DFT results

CuBi4Te7 in P-3m1 by rVV10 => average DOS within approximately ±0.4 eV of the Fermi level 0.488 states/eV per atom